Computed values

vdW-DF-cx+U run on ordered BeCdZn0.5Hg0.5S3 (Cm, no. 8) (remark: doubtful: it includes the strain energy of another functional's geometry) finished: mixing energy relative to BeCdHgS3 and BeCdZnS3 in the P3m1 structure = -0.609 meV per atom